Calculations on La1 Sc2 Si4 (Immm) with DFT (r2SCAN) yield an average energy of a set of vacancies of 1.23 eV.

With r2SCAN+rVV10, we obtain for the Li1 O2 Sb1 (010) surface (C2/c) a semi-local DFT electron affinity (EA) of 2.94 eV and a depth of the valence band maximum below the vacuum level in semilocal DFT of 5.24 eV.

Calculations on Ni1 Sn4 Sr1 (Cmcm) with DFT (r2SCAN) yield a volume per atom of 24.6 Å^3/atom.

Calculations on the Fe4 Tc1 (117) surface (Fmmm) with DFT (r2SCAN) yield a surface energy σ of 2.64 J/m^2.

Calculations on the N2 Ti5 (100) surface (C2/c) with DFT (r2SCAN) yield a work function of 3.89 eV.

With DFT (r2SCAN), we obtain for As1 Bi1 Cd2 O6 (Cmc2_1) a volume per atom of 14.2 Å^3/atom.

Calculations on the Ni1 Rh2 Ti1 (110) surface (P4/mmm) with DFT (r2SCAN) yield a surface energy σ of 2.52 J/m^2.

Calculations on the Be1 Mg4 S16 Zn11 (321) surface (I-42m) with DFT (r2SCAN) yield a surface energy σ of 0.82 J/m^2.

Calculations on S2 Se2 Ta1 Tl3 (Fmm2) with hybrid DFT (HSE06) yield a theoretical band gap Eg of 2.56 eV.

Calculations on Bi1 Cd2 K3 O6 (C2/m) with hybrid DFT (HSE06) yield a theoretical direct band gap of 2.68 eV.

With DFT (PBEsol), we obtain for a neutral Ga vacancy (V(Ga)) in Ga1 Pd1 Sc1 (Pnma) (Ga-rich regime) an E_form of 2.07 eV.

Calculations on the Mg2Ni3Si Laves phase (01-15) surface (spin-restricted) with DFT (r2SCAN) yield a work function of 4.13 eV.

Calculations on the (110) surface of Zr6Pd7Al16 (Fm-3m) with DFT (r2SCAN) yield a surface energy σ of 1.74 J/m^2.

Calculations on LiNbO3-type MgTiO3 with hybrid DFT (HSE06) yield a theoretical direct band gap of 5.32 eV. Experimentally, MgTiO3 (geikielite, R-3) has a band gap of 3.7 eV.

Calculations on Na in dilute solid solution in B4 Co3 Fe1 (Pm) with DFT (r2SCAN) yield an enthalpy of solution of Na of 2.99 eV, a dissolution energy of sodium at saturation of 3.13 eV and a lattice volume change per dissolved sodium atom of 4.6 Å³.

Calculations on VMnCoGa (F-43m) with DFT (r2SCAN) yield a bulk modulus K of 89 GPa.